DFT results

Within ωB97X-D3(BJ), the transition state of the gas-phase protolysis Al(CH3CH(CH3)O)(CH3)(OH) + H2O → Al(CH3CH(CH3)O)(OH)2 + CH4 (on the singlet surface) is found to have a Al-C distance (breaking bond) of 2.11 Å, a Al-C Mayer bond order (breaking bond) of 0.69, a H-O distance (breaking bond) of 1.19 Å, a H-O Mayer bond order (breaking bond) of 0.49, a Al-O distance (forming bond) of 1.86 Å and a Al-O Mayer bond order (forming bond) of 0.69.

the reactant complex of the gas-phase protolysis Al(CH3)(OH)Cl + H2O → Al(OH)2Cl + CH4 (singlet) was studied in ωB97X-D3(BJ), where its Al-C distance (bond that the reaction breaks) equals 1.94 Å, its Al-C Mayer bond order (bond that the reaction breaks) equals 1.09, its H-O distance (bond that the reaction breaks) equals 0.97 Å, its H-O Mayer bond order (bond that the reaction breaks) equals 0.93, its Al-O distance (bond that the reaction forms) equals 1.98 Å and its Al-O Mayer bond order (bond that the reaction forms) equals 0.52.

the transition state of the gas-phase protolysis Al(CH3CH(CH3)O)(CH3)2 + CH3C(O)OH → Al(CH3CH(CH3)O)(CH3C(O)O)(CH3) + CH4 (on the singlet surface) was studied in ωB97X-D3(BJ), where its Al-C distance (breaking bond) equals 2.09 Å, its Al-C Mayer bond order (breaking bond) equals 0.70, its H-O distance (breaking bond) equals 1.18 Å, its H-O Mayer bond order (breaking bond) equals 0.52, its Al-O distance (forming bond) equals 1.88 Å and its Al-O Mayer bond order (forming bond) equals 0.67.

an intermediate of the gas-phase ligand exchange ScCp2Cl + AlH3 → ScHCpCl + AlH2Cp (total spin 0, having both the existing and the new bonds) was studied in ωB97X-D3(BJ), where its Al-C distance (bond that the reaction forms) equals 2.25 Å and its Al-C Mayer bond order (bond that the reaction forms) equals 0.44.

the AlH(CH3)Cl + H2 → AlH2Cl + CH4 TS (protolysis, gas phase) (on the singlet surface) was studied in ωB97X-D3(BJ), where its Al-C distance (breaking bond) equals 2.10 Å, its Al-C Mayer bond order (breaking bond) equals 0.69, its H-H distance (breaking bond) equals 1.07 Å, its H-H Mayer bond order (breaking bond) equals 0.38, its Al-H distance (forming bond) equals 1.74 Å and its Al-H Mayer bond order (forming bond) equals 0.49.